Relaxed structures from a DFT study of the reaction SiH2Cl* → SiH2* + Cl* (decomposition of an adsorbed fragment; the group's Cl moves to a surface Ge atom that is bonded to its site, and its Si atom bonds to a surface Ge atom that is bonded to its site) at neighbouring atoms of two dimers in one row (Ge-SiH2Cl and Ge-Cl) on otherwise clean Ge(001)-2×1

They can include metastable forms and reference structures, such as a clean host or a free molecule. Learned potentials proposed many of the starting structures, and made any amorphous part.

A slab (Cl2Ge112H34Si), relaxed in r2SCAN+rVV10 with the first 64 atoms held:
149
Lattice="16.001 0 0 0 16.001 0 0 0 25" pbc="T T F"
H 2 0.829 6
H 6 0.829 6
H 10.001 0.829 6
H 14.001 0.829 6
H 2 3.171 6
H 6 3.171 6
H 10.001 3.171 6
H 14.001 3.171 6
H 2 4.829 6
H 6 4.829 6
H 10.001 4.829 6
H 14.001 4.829 6
H 2 7.171 6
H 6 7.171 6
H 10.001 7.171 6
H 14.001 7.171 6
H 2 8.83 6
H 6 8.83 6
H 10.001 8.83 6
H 14.001 8.83 6
H 2 11.172 6
H 6 11.172 6
H 10.001 11.172 6
H 14.001 11.172 6
H 2 12.83 6
H 6 12.83 6
H 10.001 12.83 6
H 14.001 12.83 6
H 2 15.172 6
H 6 15.172 6
H 10.001 15.172 6
H 14.001 15.172 6
Ge 2 2 7
Ge 6 2 7
Ge 10.001 2 7
Ge 14.001 2 7
Ge 2 6 7
Ge 6 6 7
Ge 10.001 6 7
Ge 14.001 6 7
Ge 2 10.001 7
Ge 6 10.001 7
Ge 10.001 10.001 7
Ge 14.001 10.001 7
Ge 2 14.001 7
Ge 6 14.001 7
Ge 10.001 14.001 7
Ge 14.001 14.001 7
Ge 0 2 8.414
Ge 4 2 8.414
Ge 8.001 2 8.414
Ge 12.001 2 8.414
Ge 0 6 8.414
Ge 4 6 8.414
Ge 8.001 6 8.414
Ge 12.001 6 8.414
Ge 0 10.001 8.414
Ge 4 10.001 8.414
Ge 8.001 10.001 8.414
Ge 12.001 10.001 8.414
Ge 0 14.001 8.414
Ge 4 14.001 8.414
Ge 8.001 14.001 8.414
Ge 12.001 14.001 8.414
Ge 4.015 -0.001 9.83
Ge 7.942 0.001 9.833
Ge 12.005 0.004 9.832
Ge 15.934 -0.001 9.826
Ge 4.055 3.996 9.817
Ge 7.983 4.002 9.823
Ge 12.066 3.998 9.821
Ge 15.987 3.999 9.822
Ge 4.01 8.001 9.82
Ge 7.945 8.001 9.82
Ge 12.032 7.999 9.812
Ge 15.943 8.001 9.822
Ge 4.061 12.003 9.821
Ge 7.989 12 9.829
Ge 12.061 12.001 9.825
Ge 15.989 12.002 9.825
Ge 2.028 3.998 11.144
Ge 10.032 3.991 11.137
Ge 1.97 8.001 11.148
Ge 9.993 8.016 11.12
Ge 2.033 12.004 11.146
Ge 1.964 15.997 11.147
Ge 9.967 0.002 11.171
Ge 10.037 12.024 11.155
Ge 6.018 3.981 11.316
Ge 14.032 3.989 11.326
Ge 5.971 8.006 11.316
Ge 13.977 8.004 11.327
Ge 6.022 12.016 11.325
Ge 14.03 12.01 11.325
Ge 5.973 15.99 11.34
Ge 13.964 15.997 11.331
Ge 1.994 1.999 12.533
Ge 1.998 5.998 12.533
Ge 10.011 6.014 12.486
Ge 1.998 10.002 12.536
Ge 9.989 9.994 12.509
Ge 1.996 14 12.544
Ge 9.995 2.021 12.559
Ge 9.964 14.011 12.564
Ge 5.955 5.991 12.748
Ge 5.992 1.995 12.798
Ge 13.991 1.994 12.796
Ge 14.014 5.993 12.774
Ge 5.969 10.007 12.769
Ge 14.001 10.008 12.782
Ge 6.013 13.998 12.818
Ge 13.975 14.002 12.8
Ge 8.068 5.998 14.014
Ge 8.082 10.044 14.035
Ge 0.08 1.865 14.129
Ge 3.902 2.123 14.129
Ge 11.907 2.115 14.145
Ge 11.919 5.827 14.094
Ge 3.904 5.866 14.137
Ge 0.088 6.123 14.127
Ge 0.083 9.876 14.125
Ge 3.906 10.138 14.138
Ge 11.908 10.194 14.108
Ge 3.914 13.864 14.137
Ge 11.89 13.851 14.146
Ge 0.07 14.128 14.128
Ge 8.069 1.841 14.155
Ge 8.104 14.077 14.156
Ge 0.982 3.991 14.918
Ge 3.012 8.004 14.913
Ge 11.194 8.008 14.879
Ge 0.981 12.005 14.918
Ge 3.008 15.991 14.918
Ge 10.984 15.983 14.912
Ge 8.987 3.951 14.979
Ge 8.718 8.011 15.25
Ge 8.839 12.009 15.3
Ge 0.618 8.001 15.736
Ge 0.616 15.996 15.743
Ge 8.608 15.968 15.747
Ge 3.376 3.992 15.751
Ge 11.404 3.998 15.765
Ge 3.373 12.003 15.761
Ge 11.376 12 15.797
Cl 7.804 11.792 17.251
Si 8.041 7.741 17.509
H 6.607 8.077 17.666
Cl 8.249 5.719 17.952
H 8.872 8.486 18.479
